{"compound": "K3UCl6", "space_group": "P21/c", "method": "r²SCAN+U", "mean K Bader volume [Å3]": 22.3, "mean U Bader volume [Å3]": 21.7, "mean Cl Bader volume [Å3]": 38.2}
{"compound": "Ru₂MoGa", "space_group": "P4/mmm", "method": "DFT-r2SCAN", "plasma energy ħω_p [eV]": 5.76, "root-mean-square Fermi velocity [×10⁵ m/s]": 5.61, "ρλ [×10⁻¹⁶ Ω m²]": 8.85, "ħω_p,min [eV]": 2.57, "largest intraband plasma frequency [eV]": 6.81, "ρ × λ (best axis) [×10⁻¹⁶ Ω m²]": 6.29}